MnFeGe in Pmmn (under 8 GPa) was studied in GGA-PBEsol, where its net spin moment equals 1.5 μB per atom.
Pd4Au5 in C2/m was studied in SCAN (remark: doubtful), where its real part of the complex refractive index at 589 nm equals 2.231 and its extinction coefficient at 589 nm equals 3.691.
NbAu6Ag in C2/m was studied in r²SCAN, where its average of the 12 shortest interatomic distances from the Nb site equals 2.891 Å.
Within MACE-MPA-0 (machine-learned potential), Cs4CdZnSn2 in C2/m (remark: doubtful: it relaxed to a cell whose proportions differ from the given one's by over 8%) is found to have a volume per atom of 45 Å³ per atom.
Within r²SCAN, Sc2FeGa4Sn2 in I4/mmm is found to have a softest optical mode frequency at q = 0 (negative if unstable) of 59.19 cm-1.
Within rev-vdW-DF2, MnS2 in P63mc (-3.6% biaxial strain in the (0001) plane, other dimensions held) is found to have an avg. in-plane stress (+ = tension) of -4.116 GPa.
Within rVV10, bcc Ar in Im-3m (at 6 GPa) is found to have a calculated E_gap of 9.1 eV. When Ar (solid, Fm-3m) at ambient pressure is measured, the band gap is 13.85 eV (exciton series limit, solidified gas, electron energy loss).
Within GGA-PBEsol, CrCo3 in I4/mmm (under biaxial strain of +0.5% in the (001) plane) (remark: doubtful) is found to have a net spin moment of 0.4 μB per atom.
Within GGA-PBEsol, Fe2Pt2Ni3 in Cmmm is found to have a volume per atom of 12 Å³ per atom.
Within LDA+SOC, TiMnAs in P-62m (spins up-up-down) (remark: doubtful: it includes the strain energy of another functional's geometry) is found to have an energy relative to the ferromagnetically initialized state of -3.522 meV per Mn atom.
FeTi2Si2 in P4/mbm (+1.5% biaxial strain in the (100) plane) was studied in BEEF-vdW, where its calculated E_gap equals 0.0 eV.
HfTe in P-6m2 was studied in HISS, where its volume per atom equals 23 Å³ per atom.
W3S2Se4 in P3m1 (+1% uniaxial strain along [11-20]) was studied in HSE06+D3, where its calculated E_gap equals 1.1 eV.
Within GGA-PBEsol, Cu2TlAlSe4 in Aem2 is found to have a formation enthalpy of -0.4 eV per atom.
Within r²SCAN+D3(BJ), GeSi4C4Sn in I-4 is found to have a formation enthalpy of 0.1 eV per atom.
Within GGA-PBEsol, α-tungstic oxide in P4/ncc (+2.4% [100] uniaxial strain) (remark: doubtful) is found to have a hole eff. mass (directional harmonic avg.) of 1.609 m0.
zinc diiodide in R-3m was studied in HSE06+D3(BJ), where its volume per atom equals 30 Å³ per atom.
Within HSE, CaRuC in P4/nmm (on the lattice of CaFeC) is found to have a calculated E_gap of 0.0 eV.
Within GGA-PBEsol, SrPdCuZn in R3m (remark: without LO-TO splitting) is found to have a maximum zone-center phonon frequency (no LO-TO splitting) of 223 cm-1.
MgZn2-type PuOs2 was studied in PBEsol+SOC, where its density of states within about 0.4 eV of the Fermi energy equals 1.926 states/eV per atom, its maximum local spin moment equals 4.098 Bohr magnetons and its maximum absolute m_orb over all atomic sites equals 2.344 Bohr magnetons.
Within GGA-PBEsol, Si5S6 in C2/m is found to have a volume per atom of 17 Å³ per atom.
KCaTa2O6 in Cmmm was studied in GGA-PBEsol, where its density of states within about 0.2 eV of the Fermi energy equals 0.169 states/eV per atom.
Within r²SCAN+rVV10, Pt3Se4 in R-3m is found to have a volume per atom of 20 Å³ per atom.
HfTi2Cr2N5 in R3m (under biaxial strain of +2.4% in the (0001) plane) was studied in r²SCAN, where its volume per atom equals 10 Å³ per atom.
Within WC, CmPt2 in Fd-3m (+1% [111] uniaxial strain) is found to have a net spin moment of 2.3 μB per atom.
TiRuRhAl in F-43m (under biaxial strain of -1.2% in the (110) plane) was studied in HSE, where its volume per atom equals 13 Å³ per atom.
Within BEEF-vdW, NaZnP in P-6m2 (remark: doubtful: the result may have an error that comes from the set-up or the analysis) is found to have a G_VRH of 15.53 GPa, an E_Hill of 41.42 GPa, a c11 of 112.5 GPa and a c12 of 68.61 GPa.
TaMn4Au in F-43m was studied in DFT-LDA (remark: doubtful), where its formation enthalpy equals -0.1 eV per atom.
Within HSE, scandium polonide in P63/mmc (remark: without LO-TO splitting) is found to have a maximum zone-center phonon frequency (no LO-TO splitting) of 180 cm-1.
CaO4 in P2/m was studied in r²SCAN+D3(BJ), where its volume per atom equals 12 Å³ per atom.
NiGeS3 in P-31m was studied in rev-vdW-DF2, where its volume per atom equals 19 Å³ per atom.
CrVZrN3 in P3m1 (under biaxial strain of -0.75% in the (0001) plane) was studied in GGA-PBEsol, where its density of states within about 0.2 eV of the Fermi energy equals 0.478 states/eV per atom, its spin polarization near EF equals -2.31 %, its maximum local spin moment equals 2.222 Bohr magnetons, its MAE (positive for easy axis) equals -0.003 meV/atom, its MAE per unit volume (positive for easy-axis anisotropy) equals -0.052 MJ/m³ and its orbital magnetic moment of the most magnetic element equals -0.024 Bohr magnetons.